DFT results

MGGAC run on Ca2AuO2I (R-3m) finished: calculated E_g^dir = 3.170 eV